[LDA] wurtzite AlN containing 8.33 at.% lanthanum relative to total cations, (0001) film, biaxial strain ε = +2%, one quasi-random cation arrangement in an Al44La4N48 cell (remark: the same calculation in r2SCAN+rVV10 missed its lab check): squared thickness-mode coupling factor k_t² = 13.0 %